DFT results

Crystal	Symmetry	System	Theory	Remark	Result
hexagonal CSi	P6$_{3}$mc	6H polytype, [2$\bar{1}$$\bar{1}$0] uniaxial tension, all other stress components zero	r2SCAN	-	true tensile stress at 1% strain 4.85 GPa; true tensile stress at 2.5% strain 11.7 GPa; true tensile stress at 5% strain 21.8 GPa; true tensile stress at 7.5% strain 30.5 GPa; true tensile stress at 10% strain 37.8 GPa; true tensile stress at 12.5% strain 43.8 GPa
tetragonal Al$_{3}$Ti	I4/mmm	D0₂₂, [110] uniaxial-stress tension (transverse and shear stresses zero)	PBEsol	-	true tensile stress at 1% strain 2.58 GPa; true tensile stress at 2.5% strain 6.02 GPa; true tensile stress at 5% strain 10.7 GPa; true tensile stress at 7.5% strain 14.4 GPa; true tensile stress at 10% strain 17.1 GPa; true tensile stress at 12.5% strain 18.8 GPa
Ru	P6$_{3}$/mmc	ordered alloy with Ir substituting for 1 of 16 Ru atoms, Ru$_{15}$Ir (P$\bar{6}$m2), uncharged cell, stretched in the [0001] direction with all other strains free to relax	RPBE	-	true tensile stress at 1% strain 5.16 GPa; true tensile stress at 2.5% strain 12.4 GPa; true tensile stress at 5% strain 23.4 GPa; true tensile stress at 7.5% strain 32.5 GPa; true tensile stress at 8.8% strain 36.2 GPa; true tensile stress at 10% strain 38.6 GPa
tetragonal Al$_{3}$Nb	I4/mmm	D0₂₂, [100] uniaxial-stress tension (transverse and shear stresses zero)	PBEsol	-	true tensile stress at 13.8% strain 21.7 GPa; true tensile stress at 14.5% strain 21.8 GPa
cubic Al$_{3}$Sc	Pm$\bar{3}$m	L12 structure, P = 8 GPa held constant, [100] uniaxial tension, other stresses relaxed, stress and strain zeroed at the hydrostatic state	PBEsol	past the first instability in r2SCAN	true tensile stress at 47.5% strain 26.3 GPa; true tensile stress at 50% strain 26.2 GPa; true tensile stress at 52.5% strain 26.1 GPa; true tensile stress at 55% strain 25.9 GPa; true tensile stress at 57.5% strain 25.6 GPa
Mo3Al	Pm-3n	Cr3Si-type structure, in tension along [110], other stresses relaxed	PBEsol	-	true tensile stress at 15% strain 28.9 GPa; true tensile stress at 17.5% strain 30.5 GPa; true tensile stress at 20% strain 31.3 GPa; true tensile stress at 22.5% strain 31.5 GPa; true tensile stress at 25% strain 31.1 GPa; true tensile stress at 27.5% strain 30.4 GPa
hexagonal NTa	P$\bar{6}$2m	ε phase, uniaxial tension along [0001], other stresses relaxed	PBEsol	past the first instability in r2SCAN	true tensile stress at 20% strain 66.7 GPa; true tensile stress at 22.5% strain 70.6 GPa; true tensile stress at 25% strain 74.0 GPa; true tensile stress at 27.5% strain 76.8 GPa; true tensile stress at 30% strain 78.2 GPa; true tensile stress at 32.5% strain 78.5 GPa
PtAl2	Fm-3m	fluorite-type structure, under a constant hydrostatic pressure of 8 GPa, in tension along [111], other stresses relaxed, stress and strain counted from the hydrostatic state	r2SCAN	past the first instability in r2SCAN	true tensile stress at 37.5% strain 21.5 GPa
cubic HfN	Fm$\bar{3}$m	under [111] uniaxial tensile stress	r2SCAN	past the first instability in r2SCAN	true tensile stress at 35% strain 94.3 GPa; true tensile stress at 37.5% strain 97.3 GPa; true tensile stress at 40% strain 99.1 GPa; true tensile stress at 42.5% strain 100.1 GPa; true tensile stress at 45% strain 99.9 GPa; true tensile stress at 47.5% strain 98.8 GPa
Ge	Fd$\bar{3}$m	ordered alloy with In substituting for 1 of 16 Ge atoms, Ge$_{15}$In (F$\bar{4}$3m), uncharged cell, stretched in the [111] direction with all other strains free to relax	PBEsol	-	true tensile stress at 1% strain 0.98 GPa; true tensile stress at 2.5% strain 2.48 GPa; true tensile stress at 5% strain 4.91 GPa; true tensile stress at 7.5% strain 7.04 GPa; true tensile stress at 10% strain 9.02 GPa; true tensile stress at 12.5% strain 10.8 GPa
hexagonal OZn	P6$_{3}$mc	wurtzite-type, uniaxial tension along [2$\bar{1}$$\bar{1}$0] superimposed on a constant 8 GPa hydrostatic pressure, other stresses relaxed, stress and strain excluding the hydrostatic preload	RPBE	-	true tensile stress at 15% strain 12.2 GPa; true tensile stress at 16.2% strain 12.4 GPa; true tensile stress at 17.5% strain 12.2 GPa
W	Im$\bar{3}$m	ordered alloy with Be substituting for 1 of 16 W atoms, W$_{15}$Be (Pm-3m), neutral cell, [100] uniaxial tension with lateral and shear stresses relaxed	r2SCAN	-	true tensile stress at 1% strain 3.84 GPa; true tensile stress at 2.5% strain 9.08 GPa; true tensile stress at 5% strain 16.7 GPa; true tensile stress at 7.5% strain 22.1 GPa; true tensile stress at 10% strain 25.2 GPa; true tensile stress at 12.5% strain 26.7 GPa